Calculated properties

According to LAK on r2SCAN geometries, an O atom (neighbours Ga at 1.86 Å (which has 4 O), Ga at 1.93 Å (5 O), Ga at 2.02 Å (5 O); 2.68 Å from the defect) at an O vacancy with one H 2.9 Å away (charge 0; as H on metal; the missing O was bonded to 3 Ga; the metals nearest to the vacant site are Ga at 1.4 Å, Ga at 1.8 Å, Ga at 2.6 Å, Ga at 3.4 Å and Ga at 3.5 Å) in Ga₂O₃ in the amorphous phase (remark: not checked against measurements; a learned potential made the glass; this form is never the stable one in HSE06) has an isotropic ¹⁷O hyperfine coupling of -94.0 MHz, a principal ¹⁷O hyperfine value (smallest in size) of -70.0 MHz, a principal ¹⁷O hyperfine value (middle in size) of -72.0 MHz and a principal ¹⁷O hyperfine value (largest in size) of -139 MHz. According to HSE06 on r2SCAN geometries, an O atom (neighbours Ga at 1.84 Å (which has 3 O), Ga at 1.87 Å (5 O), In at 2.18 Å (5 O); 3.15 Å from the defect) at an O vacancy holding one H (charge 0; as H on metal; the missing O was bonded to 1 In and 2 Ga; nearest metals Ga at 1.8 Å, In at 2.1 Å, Ga at 2.8 Å, In at 3.5 Å and Ga at 3.7 Å) in amorphous oxide of In and Ga in the atomic ratio 1:1 (remark: not checked against measurements; a learned potential made the glass; it may ionize in a larger cell; this form is never the stable one in HSE06) has an isotropic ¹⁷O hyperfine coupling of -57.5 MHz, a principal ¹⁷O hyperfine value (smallest in size) of -45.8 MHz, a principal ¹⁷O hyperfine value (middle in size) of -46.8 MHz and a principal ¹⁷O hyperfine value (largest in size) of -79.7 MHz.